[optPBE-vdW] orthorhombic AgHg₂GaSe₂S₂ [Fmm2] (remark: doubtful: the gap is so narrow that the bands may be crossed or inverted): theoretical band gap = 0.02 eV
[PET-OMAD-S (machine-learned potential)] hexagonal Ti₃MoN₄ [P-6m2]: volume = 9.5 Å³ per atom
[DFT-LDA] monoclinic LuNbSe₄ [C2/c]: density of states within about 0.4 eV of the Fermi level = 0.163 states/eV per atom
[HSE] rhombohedral Ba₂AuN [R-3m]: volume = 28.5 Å³ per atom
[r²SCAN] monoclinic SrH₄O₂Cl₂ [C2/m]: highest zone-centre vibration of the computed cell = 3617 cm⁻¹
[SevenNet-0 (machine-learned potential)] rhombohedral NaAuICl [R3m]: volume = 38.0 Å³ per atom
[r²SCAN] tetragonal Rb₂Sc₂F₄Br₃Cl [I4mm]: density = 3.418 g/cm³, mean distance to the nearest neighbour = 2.452 Å, lattice constant a = 5.747 Å, lattice constant c = 18.00 Å, mean distance from Cl to its nearest neighbour = 2.498 Å, mean distance from Br to its nearest neighbour = 2.652 Å
[rVV10] tellurantimony (Sb₂Te₃), +1.2% shear, axes [1-100] and [11-20]: energy relative to the unstrained cell = 0.395 meV/atom, shear stress = 0.309 GPa